{"formula": "In₃GaSe₂S₂", "sg": "No. 156", "case": "under biaxial strain of -2.4% in the (0001) plane", "xc": "LDA", "me* [m_e]": 0.12}
{"formula": "PdAu2Sn", "sg": "F-43m", "xc": "MACE-MPA-0 (machine-learned potential)", "remark": "without LO-TO splitting", "highest Γ-point phonon frequency [cm^-1]": 116}